## Pd3Au3Ag3In5Sn (R3)
HISS results
remark: doubtful: the cell and its end members may not have kept one structure
mixing enthalpy with respect to P3m1 PdAuAgSn$_{2}$ and P3m1 PdAuAgIn$_{2}$: -13.04 meV/atom

## Pd3Au3Ag3InSn5 (R3)
r2SCAN+SOC results
remark: doubtful: it includes the strain energy of another functional's geometry
mixing enthalpy with respect to P3m1 PdAuAgSn$_{2}$ and P3m1 PdAuAgIn$_{2}$: -7.307 meV/atom